DFT results

crystal & symmetry & system & theory & electron affinity χ [eV] \\
\hline
SnSSe & P2/m & sheet, 1 layer & rev-vdW-DF2 & 5.46 \\
Ba2AuP & R3m & (11-20) surface, 9.1 Å film & PBEsol & 2.13 \\